trigonal zirconium tantalum telluride ZrTaTe₄ (space group P-3m1, #164)
functional: r2SCAN+rVV10
density: 7.47 g/cm³
energy above competing phases: 43 meV/atom
cohesive energy: 4.71 eV/atom
states at Fermi level: 0.57 per eV per atom

L12 ZrAl3 (space group Pm-3m), (221) surface
functional: r2SCAN
surface energy: 1.39 J/m²